Simulation summary

LaOAt, neutral At vacancy defect in a sheet, simulation box of 24 atoms by optPBE-vdW (remark: doubtful) → ionization potential 3.56 eV
HfS3 [P21/m] by TASK (remark: doubtful) → m$_h$* (harmonic average over directions) 0.967 mₑ
H$_2$Cu$_3$O$_2$F$_4$ [P2$_1$/c], N atom occupying an O lattice site, 1 out of 8 by r2SCAN meta-GGA (remark: not the ground state) → calculated widest band gap in the vicinity of the Fermi level 0.568 eV, calculated energy separation between the highest filled and lowest empty states 0.568 eV
Ag₂MnAlS₄ [I-4] by PBEsol+DMFT → maximum PM-phase persistent d-shell moment 4.252 μ_B, largest equal-time local magnetic moment of any d shell 4.338 μ_B
TaFeRhZn [F-43m], (110) surface, 8.5 Å thick film by r2SCAN meta-GGA → mean NN distance 2.538 Å, film thickness (nucleus to nucleus) 6.794 Å, shortest interatomic contact 2.475 Å
Pt4SSe5Te2 [P3m1], As substituting for Se (site 1 of 5), 1 in 15 by rVV10 → energy of substitution 0.12 eV
Ti$_4$CuBi$_2$ [C2/c], neutral Ti-on-Bi antisite defect, 28-atom supercell, elemental reference states by r2SCAN+rVV10 → formation energy 1.74 eV
HfTiVSe$_6$ [Cm], 2D slab, 2-layer-thick film by r2SCAN+D3(BJ) → net spin moment 0.14 Bohr magnetons per atom
KTcO$_3$ [P2$_1$/m], (001) surface, 6.5 Å thick film by HSE06 hybrid DFT → calculated lowest direct bandgap 2.676 eV
Hf4SiN3 [P63/mmc], neutral Si interstitial, 48-atom cell by v2-sregTM → density of states within about 0.4 eV of the Fermi energy 0.363 states/eV per atom
Nb$_2$Mn$_3$Ge [P6$_3$/mmc], Bi atom occupying a Ge lattice site, 25% Bi substitution by PBEsol+DMFT → maximum PM-phase persistent d-shell moment 1.233 μ_B, largest equal-time local magnetic moment of any d shell 2.300 μ_B
InGa6As4Sb3 [P1], neutral As vacancy (site 1 of 4), 28-atom cell, from the pure elements by HSE06 hybrid DFT (remark: doubtful: it includes the strain energy of another functional's geometry) → formation energy 3.48 eV
Ni$_2$AuCu [I-4m2] by HSE06 hybrid DFT → net spin moment 0.41 Bohr magnetons per atom
ordered ScTa$_{0.5}$Nb$_{0.5}$Ge [P-4m2] by DFT (PBEsol) → volume per atom 18.5 Å^3/atom
Hf$_2$Fe$_2$Cu [C2/c] by DFT (PBEsol) → volume per atom 14.7 Å^3/atom
WMoIrAg [Pmma], (100) surface, 8.9 Å thick film by DFT-LDA → work function φ 5.22 eV